First-principles data

According to DFT-r2SCAN, ScSbO<sub>4</sub> (Cmmm, No. 65) has a shortest Sb–O bond length of 1.95 angstrom and a shortest Sc–O bond length of 2.07 angstrom. At the r2SCAN+U level, FePtSbO<sub>6</sub> (P-31c, No. 163) shows a shortest Sb–O bond length of 1.99 angstrom, a shortest Pt–O bond length of 2.01 angstrom and a shortest Fe–O bond length of 2.06 angstrom. At the DFT-r2SCAN level, L10 MnIr shows a shortest Mn–Ir bond length of 2.65 angstrom. According to DFT-r2SCAN, ThTi<sub>2</sub>O<sub>6</sub> (C2/c, No. 15) has a shortest Ti–O bond length of 1.86 angstrom and a shortest Th–O bond length of 2.32 angstrom.